{"compound": "divanadium nitride", "space_group": "P3̄1m", "system": "Cr at the vanadium position", "method": "r2SCAN", "partial charge on chromium from Bader analysis [e]": 0.62, "local magnetic moment on Cr [μ_B]": 1.66, "relaxation volume [Å^3]": -0.4, "d_min(Cr-N) [Å]": 1.95}
{"compound": "TaSi2", "space_group": "P6222", "system": "Cr migration by the vacancy mechanism, on Ta's site, paired with a vacancy of Ta", "method": "r2SCAN", "Bader atomic charge of chromium in the transition-state configuration [e]": 0.60, "magnetic moment of Cr at the transition state [μ_B]": 1.62, "relaxation volume at the saddle point [Å^3]": -1.8, "d_min(Cr-Si) at the TS [Å]": 2.43}
{"compound": "molybdenum phosphide", "space_group": "P6̄m2", "system": "Cr at the Mo position", "method": "r2SCAN", "partial charge on chromium from Bader analysis [e]": 0.88, "local magnetic moment on Cr [μ_B]": 0.68, "relaxation volume [Å^3]": -3.7, "d_min(Cr-P) [Å]": 2.40}
{"compound": "MoN", "space_group": "Pnma", "system": "interstitial Cr", "method": "r2SCAN", "partial charge on chromium from Bader analysis [e]": 0.84, "local magnetic moment on Cr [μ_B]": 0, "relaxation volume [Å^3]": 13.6, "d_min(Cr-N) [Å]": 1.81, "d_min(Cr-Mo) [Å]": 2.35}
{"compound": "tantalum metal", "space_group": "Im3̄m", "system": "Cr hopping between interstitial positions", "method": "r2SCAN", "Bader charge on Cr in the most stable configuration [e]": -0.71, "μ(Cr) in the lowest-energy state [μ_B]": 0, "relaxation volume in the lowest-energy state [Å^3]": 18.0, "nearest chromium-tantalum separation in the lowest-energy state [Å]": 2.22}